First-principles data

La4PtNi2Pd (space group Pmm2, #25) / optB88-vdW (remark: doubtful: it includes the strain energy of another functional's geometry) / mixing energy relative to La4PtPd3 and La4PtNi3 in the Pmm2 structure: 7.086 meV/atom